amorphous indium-gallium oxide (3:1 In:Ga), O atom (bonded to 2 In and 1 Ga; 2.98 Å from the defect) at an O vacancy (charge 0; the missing O was bonded to 2 In and 1 Ga; nearest metals Ga at 1.6 Å, In at 2.0 Å, In at 2.2 Å, Ga at 3.0 Å and In at 3.5 Å) by LAK on r²SCAN geometries (remark: such values missed their lab check; a learned potential made the glass) -> quadrupole coupling C_Q of ¹⁷O 5.65 MHz
gas-phase reaction Al(CH3)3 + Si(OH)(CH3)(OSiH3)2 → Al(OSi(CH3)(OSiH3)2)(CH3)2 + CH4, second reactant: a molecular model of a silanol beside a methyl; surface modeled: a low-k organosilicate by ωB97X-D3(BJ) -> activation entropy at 298 K and 1 bar (from separated reactants, singlet path) -206.7 J/(mol K), zero-point contribution to the activation enthalpy (from separated reactants, singlet path) 0.6 kJ/mol
monoclinic (P21/c) ZrO₂ with Al on 6.25% and Si on 3.12% of cation sites and compensating vacancies on 1.56% of O sites, stress-free, one quasi-random Zr29Al2SiO63 cell by r2SCAN meta-GGA (remark: not checked against measurements) -> mean optical permittivity 4.66
isolated V⁰–Co⁰ atom pair, lowest electronic state found, relative to the separate atoms by scalar-relativistic CCSD(T) (remark: not checked against measurements) -> interaction energy (0.25 Å apart) 6925.0 eV, interaction energy (0.3 Å apart) 4432.8 eV, interaction energy (0.4 Å apart) 2117.0 eV, interaction energy (0.45 Å apart) 1536.6 eV, interaction energy (0.5 Å apart) 1078.1 eV, interaction energy (0.6 Å apart) 540.9 eV
amorphous indium-zinc oxide (1:2 In:Zn), O atom (bonded to 1 In and 3 Zn; 2.99 Å from the defect) at an O vacancy (charge 0; the missing O was bonded to 1 In and 3 Zn; nearest metals In at 1.9 Å, Zn at 2.0 Å, Zn at 2.5 Å, Zn at 2.6 Å and Zn at 3.3 Å) by HSE06 on r²SCAN geometries (remark: such values missed their lab check; a learned potential made the glass; the structure isn't a minimum in HSE06; includes a lasting rearrangement of the glass) -> quadrupole coupling C_Q of ¹⁷O -1.00 MHz
alpha-quartz SiO₂ (space group P3₂21), H interstitial complexed with Al substituting for Si, charge 0, atom: O with 1 Si at 1.59 Å and 1 Al at 1.69 Å, 1.7 Å from the defect by r2SCAN meta-GGA -> Bader charge of O (ground state) -1.62 e, change in the Bader charge of O (from the perfect crystal) 0.00 e
MoO₂(ads) on Mo₃Si(110) with Si termination by r²SCAN+rVV10//rev-vdW-DF2 (remark: the same calculation in rev-vdW-DF2 missed its lab check on binding energies) -> harmonic free energy of adsorption at 10 Pa (200 °C) -4.47 eV, harmonic free energy of adsorption at 10 Pa (300 °C) -4.18 eV, harmonic free energy of adsorption at 10 Pa (400 °C) -3.89 eV
wurtzite BeO (space group P63mc), C on O's site by DD-RSH-CAM (remark: the host's gap may be too wide) -> transition level above valence band (+4/+3) 3.31 eV, transition level below conduction band (+4/+3) 8.37 eV, transition level above valence band (+1/0) 4.46 eV, transition level below conduction band (+1/0) 7.21 eV, transition level above valence band (0/-1) 5.66 eV, transition level below conduction band (0/-1) 6.01 eV
bare W(110) surface, MoF6 adsorbed on a full inhibitor layer of butanethiol (bound by BuSH → C4H9* + S* + ½ H2; 2.7 per nm²), less one molecule per cell,, 1.48 nm² cell by optB88-vdW//r²SCAN+rVV10 (remark: not checked against measurements) -> molecular adsorption energy (negative if bound) -3.04 eV
amorphous In-Ga-Zn oxide (In:Ga:Zn = 2:2:1), Zn atom (bonded to 4 O at 1.92 to 2.03 Å), defect-free, quenched sample 8 by r²SCAN with semicore states (remark: such values missed their lab check; a learned potential made the glass) -> quadrupole coupling C_Q of ⁶⁷Zn 16.1 MHz
the gas-phase ion-pair formation e⁻ + GaMe(hfac) → GaMe⁺ + hfac⁻ + e⁻, hfac: hexafluoroacetylacetonato by B2GP-PLYP-D3(BJ)//ωB97X-D3(BJ) (remark: not checked against measurements) -> thermochemical threshold energy at 0 K 7.11 eV
amorphous In-Zn oxide (In:Zn = 1:3), Zn atom (neighbours O at 1.97, 2.02, 2.03 and 2.05 Å; H at 1.71 Å; nearest metal Zn at 2.79 Å; 1.71 Å from the defect) at interstitial H (charge 0; as H on metal; nearest metals Zn at 1.7 Å, Zn at 2.1 Å, Zn at 2.5 Å, Zn at 2.8 Å and Zn at 3.1 Å) by r2SCAN meta-GGA (remark: a learned potential made the glass; the structure isn't a minimum in HSE06; the isotropic part lacks core polarization; this form is never the stable one in HSE06) -> isotropic ⁶⁷Zn hyperfine coupling -44.1 MHz, principal ⁶⁷Zn hyperfine value (smallest in size) -22.6 MHz, principal ⁶⁷Zn hyperfine value (middle in size) -45.5 MHz, principal ⁶⁷Zn hyperfine value (largest in size) -64.1 MHz